Calculated properties

formula & space group & case & method & result \\
\hline
(100) Zn4YCa surface & No. 71 & film thickness 4.4 Å & DFT-r2SCAN & D(E) averaged from about 0.2 eV below to about 0.2 eV above EF 0.913 states/eV per atom \\
(11-20) AgPt3 surface & No. 166 & film thickness 8.3 Å & HISS & D(E) averaged from about 0.2 eV below to about 0.2 eV above EF 0.483 states/eV per atom \\
Ag2PdY3 & No. 123 & - & vdW-DF3-opt2 & D(E) averaged from about 0.2 eV below to about 0.2 eV above EF 0.730 states/eV per atom \\
(100) perovskite rubidium copper trifluoride surface & No. 140 & film thickness 5.9 Å & r²SCAN+SOC & D(E) averaged from about 0.2 eV below to about 0.2 eV above EF 0.221 states/eV per atom \\
(10-10) Ni5Pd surface & No. 164 & film thickness 6.6 Å & r²SCAN+rVV10 & D(E) averaged from about 0.2 eV below to about 0.2 eV above EF 1.022 states/eV per atom; spin polarisation near the Fermi level -71.95 %; largest local magnetic moment (spin contribution) 0.978 μ_B \\
(101) AgZr5 surface & No. 123 & film thickness 6.1 Å & DFT-PBEsol & D(E) averaged from about 0.2 eV below to about 0.2 eV above EF 1.545 states/eV per atom \\
(10-10) La2Sr surface & No. 164 & film thickness 13.1 Å & DFT-r2SCAN & D(E) averaged from about 0.2 eV below to about 0.2 eV above EF 1.623 states/eV per atom \\
Ti2CoGe2 & No. 127 & - & vdW-DF-cx & D(E) averaged from about 0.2 eV below to about 0.2 eV above EF 0.599 states/eV per atom \\
(110) GaZn2Ti3 surface & No. 123 & film thickness 4.0 Å & r²SCAN+D3(BJ)+SOC & D(E) averaged from about 0.2 eV below to about 0.2 eV above EF 1.630 states/eV per atom \\
(100) Au4Pd3Sc2 surface & No. 12 & film thickness 8.6 Å & DFT (LDA) & D(E) averaged from about 0.2 eV below to about 0.2 eV above EF 0.604 states/eV per atom \\
NbMn2 & P63/mmc & (10-10) surface, 8.2 Å film & DFT-PBEsol & D(E) averaged from about 0.2 eV below to about 0.2 eV above EF 1.525 states/eV per atom \\
AlZn2PdPt2Ti3 & No. 38 & - & DFT-PBEsol & D(E) averaged from about 0.2 eV below to about 0.2 eV above EF 0.586 states/eV per atom; Hill-averaged shear modulus GH 81.02 GPa; Hill Young's modulus EH 210.1 GPa; VRH Poisson's ratio 0.296; longitudinal sound speed in the polycrystalline material 5.293 km/s; aggregate shear-wave velocity VS 2.847 km/s \\
Sc5GeS4 & No. 87 & - & WC & D(E) averaged from about 0.2 eV below to about 0.2 eV above EF 0.454 states/eV per atom \\
PdV2Te6 & C2/m & sheet, 2 layers & r²SCAN+D3(BJ) & D(E) averaged from about 0.2 eV below to about 0.2 eV above EF 0.482 states/eV per atom; spin polarisation near the Fermi level 49.74 %; largest local magnetic moment (spin contribution) 1.841 μ_B \\
CoPtNi3 & R3m & - & DFT-PBEsol & D(E) averaged from about 0.2 eV below to about 0.2 eV above EF 1.347 states/eV per atom; spin polarisation near the Fermi level -73.93 %; Hill-averaged shear modulus GH 110.4 GPa; Hill Young's modulus EH 286.9 GPa; C11 430.3 GPa; C12 168.9 GPa \\
(11-20) PtIrMg4Si2 surface & No. 187 & film thickness 4.2 Å & DFT-r2SCAN & D(E) averaged from about 0.2 eV below to about 0.2 eV above EF 0.527 states/eV per atom \\